compound, space group, case, method, remark, result
Ge3S2Te4, P3m1, pressurized to 3 GPa, vdW-DF3-opt2, -, mean atomic volume 23.1 Å3/atom
C10H24Cu2N4O8, P-1, -, rev-vdW-DF2+U, not the ground state, magnetic moment 0.04 μ_B/atom